DFT results

[DD-r2SCAN] wurtzite GaN in P63mc, Be on Ga's site next to interstitial F, in its lowest form at each charge (remark: not checked against measurements): lowest principal elastic dipole moment at charge 0 (positive sign: defect expands the lattice) = -2.4 eV, P2 (q = 0), elastic dipole tensor eigenvalue with P1 ≤ P2 ≤ P3 (positive for expansion) = -0.2 eV, highest principal component of the elastic dipole tensor, P_max (charge state 0, positive for expansion of the host) = 14.8 eV
[r2SCAN meta-GGA] monoclinic ZrO2 in P21/c, C on O's site next to Sr on Zr's site, in its lowest form at each charge (remark: not checked against measurements): lowest principal elastic dipole moment at charge 0 (positive sign: defect expands the lattice) = 10.0 eV, P2 (q = 0), elastic dipole tensor eigenvalue with P1 ≤ P2 ≤ P3 (positive for expansion) = 16.2 eV, highest principal component of the elastic dipole tensor, P_max (charge state 0, positive for expansion of the host) = 18.8 eV
[DD-r2SCAN] m-hafnium(IV) oxide, Si–W defect pair (Si(Hf)–W(Hf)), energetically preferred configuration in each charge state (remark: the supercell may bias an open shell's anisotropy; not checked against measurements): lowest principal elastic dipole moment at charge 0 (positive sign: defect expands the lattice) = -20.5 eV, P2 (q = 0), elastic dipole tensor eigenvalue with P1 ≤ P2 ≤ P3 (positive for expansion) = -0.4 eV, highest principal component of the elastic dipole tensor, P_max (charge state 0, positive for expansion of the host) = 2.0 eV
[r2SCAN meta-GGA] alpha-quartz germanium(IV) oxide, N–N defect pair (N(O)–N(O)), energetically preferred configuration in each charge state (remark: the supercell may bias an open shell's anisotropy; not checked against measurements): P_min (q = +1, EF at VBM), lowest principal value of the elastic dipole tensor Pij (P > 0 for expansion) = -12.1 eV, middle eigenvalue of the elastic dipole tensor, charge state +1, EF at the valence band maximum (positive for lattice expansion) = -3.4 eV, largest elastic dipole eigenvalue at charge +1, Fermi energy at the valence-band maximum (positive if the lattice expands) = 3.2 eV